Computed values

r²SCAN+rVV10 gives Mg3Sc4Ir [P4/mmm] (remark: doubtful: the average over energy may be far from the value at the Fermi level itself, and can even change the other way) a density of states within about 0.2 eV of the Fermi level of 0.718 states/eV per atom.